Simulation summary

We ran DFT-r2SCAN on Co$_2$TaB [No. 14] and found that its elastic constant C$_{46}$ is -14.1 GPa. When Ir$_3$Nb$_2$MgSb$_3$ [No. 9] is calculated with DFT-r2SCAN, the elastic constant C$_{46}$ is -7.2 GPa. We ran DFT-r2SCAN on Mg3Ti2VN6 [P-1] and found that its elastic constant C$_{44}$ is 180 GPa, its elastic constant C$_{55}$ is 180 GPa, its elastic constant C$_{66}$ is 132 GPa, its elastic constant C$_{14}$ is 3.8 GPa, its elastic constant C$_{15}$ is -4.1 GPa and its elastic constant C$_{16}$ is -13.5 GPa. When MnV$_5$P$_6$O$_{24}$ [No. 1] is calculated with r2SCAN+U, the elastic constant C$_{24}$ is -15.6 GPa, the elastic constant C$_{25}$ is 1.6 GPa, the elastic constant C$_{26}$ is -34.7 GPa, the elastic constant C$_{34}$ is -8.7 GPa, the elastic constant C$_{35}$ is -13.0 GPa and the elastic constant C$_{36}$ is -7.4 GPa.